Calculations on Bi8Te3 (R-3m) with HSE06 with spin-orbit coupling yield a narrowing of HSE06's band gap by spin-orbit coupling of 0.00 eV and a band gap by HSE06 without spin-orbit coupling of 0.00 eV.
With DFT-r2SCAN, we obtain for K2GeH6 (Fm-3m) a magnetic moment of 0.00 μB/atom.
Calculations on CrS (P63/mmc) with DFT-r2SCAN yield a shear modulus of 26 GPa and a Young's modulus of 70 GPa.
With r2SCAN+rVV10, we obtain for LaBiRuO5 (P-1) a volume of 13.9 Å³/atom.
With DFT-r2SCAN, we obtain for Ta2Zn4N (P63/mmc) a formation energy of -0.34 eV/atom.
With DFT-r2SCAN, we obtain for Ta2EuS6 (P-3) a magnetic moment of 0.78 μB/atom.
Calculations on VBO4 (I41/amd) with DFT-HSE06 yield a Young's modulus in HSE06 of 465 GPa, a shear modulus in HSE06 of 189 GPa and a bulk modulus of 291 GPa.
Calculations on Zn3Hg2Te5 (Cmc21) with r2SCAN+rVV10 yield a formation energy of -0.38 eV/atom.